First-principles data

ZnAs2F12 (No. 2), pressure: 3 GPa
functional: optB88-vdW
remark: doubtful
hole conductivity effective mass (directional harmonic mean): 4.325 m_0

C4H6N4O3Se2 (No. 2)
functional: r2SCAN+D4
remark: doubtful
hole conductivity effective mass (directional harmonic mean): 6.091 m_0

C14H14Cl2CdN2O (No. 2)
functional: r2SCAN+D4
remark: doubtful
hole conductivity effective mass (directional harmonic mean): 2.467 m_0

chalcopyrite CuBSe2, (001) biaxial strain, ε = -3%
functional: PBEsol
hole conductivity effective mass (directional harmonic mean): 0.473 m_0
median optical excitation energy: 4.494 eV
energy difference ΔE with respect to the unstrained lattice: 14.81 meV atom⁻¹
mean biaxial stress (tension positive): -4.888 GPa

YHCl2 (No. 194)
functional: rMGGAC
hole conductivity effective mass (directional harmonic mean): 1.914 m_0

Cu2ZnSiSSe3 (No. 9)
functional: PBEsol
hole conductivity effective mass (directional harmonic mean): 0.292 m_0
E_rel (reference: Cm ordering, 67% unlike pairs): 2.614 meV atom⁻¹

Mg3Hg3S4Se2 (No. 156)
functional: M11-L
hole conductivity effective mass (directional harmonic mean): 0.561 m_0

Mg3La2O6 (No. 160)
functional: r2SCAN+rVV10
hole conductivity effective mass (directional harmonic mean): 2.659 m_0

α-krypton difluoride, pressure: 2 GPa
functional: GLLB-SC
remark: doubtful: the differences between the cells may be largely numerical noise or rounding
hole conductivity effective mass (directional harmonic mean): 2.897 m_0

Y5InN6 (No. 10)
functional: r2SCAN
hole conductivity effective mass (directional harmonic mean): 0.450 m_0

K2NaAg3C6 (C2/m)
functional: EV93
hole conductivity effective mass (directional harmonic mean): 1.377 m_0

Sc2Al2B3N7 (No. 44), using the Ga2Al2B3N7 cell parameters
functional: vdW-DF-C09
remark: doubtful
hole conductivity effective mass (directional harmonic mean): 1.812 m_0

C3NH5Br, sheet
functional: rev-vdW-DF2
remark: doubtful
hole conductivity effective mass (directional harmonic mean): 3.207 m_0

BiSeI (P21/m), +1% biaxial strain in the (100) plane, other dimensions held
functional: r2SCAN+D3(BJ)
remark: doubtful
hole conductivity effective mass (directional harmonic mean): 2.194 m_0

K2HgSiTe4 (No. 121), -0.75% uniaxial deformation along [001]
functional: MVS
remark: doubtful
hole conductivity effective mass (directional harmonic mean): 0.860 m_0

C32H30O8S2 (No. 2), pressure: 1.5 GPa
functional: rev-vdW-DF2
hole conductivity effective mass (directional harmonic mean): 5.660 m_0

Cd3Mg3S4Se2 (C2/m)
functional: r2SCAN
remark: doubtful
hole conductivity effective mass (directional harmonic mean): 0.658 m_0

KAg2PCl6 (No. 146), (0001) biaxial strain, ε = +3%
functional: r2SCAN
remark: doubtful
hole conductivity effective mass (directional harmonic mean): 2.540 m_0

gamma-SeO2 (Pmc21), +3.6% shear strain between [001] and [100]
functional: r2SCAN+D3(BJ)
hole conductivity effective mass (directional harmonic mean): 2.657 m_0
energy difference ΔE with respect to the unstrained lattice: 0.658 meV atom⁻¹
shear stress component: 0.394 GPa

AgH2PO4 (Fdd2)
functional: r2SCAN
remark: doubtful
hole conductivity effective mass (directional harmonic mean): 4.415 m_0

Hg2Mg3S4Se (No. 119)
functional: PBEsol
hole conductivity effective mass (directional harmonic mean): 0.389 m_0
Voigt–Reuss–Hill shear modulus: 16.28 GPa
Hill-averaged Young's modulus: 44.56 GPa
C11: 86.83 GPa
C12: 36.17 GPa

Y2CuAgSe4 (No. 6), (001) biaxial strain, ε = -2.4%
functional: PBEsol
hole conductivity effective mass (directional harmonic mean): 0.306 m_0
energy difference ΔE with respect to the unstrained lattice: 9.750 meV atom⁻¹
mean biaxial stress (tension positive): -2.729 GPa

InGaS3 (No. 36), +0.5% uniaxial deformation along [001]
functional: rev-vdW-DF2
hole conductivity effective mass (directional harmonic mean): 0.768 m_0
energy difference ΔE with respect to the unstrained lattice: 0.141 meV atom⁻¹
stress along the uniaxial loading direction (positive for tension): 0.531 GPa

rubidium hexafluorotantalate (No. 166)
functional: r2SCAN
remark: doubtful
hole conductivity effective mass (directional harmonic mean): 4.656 m_0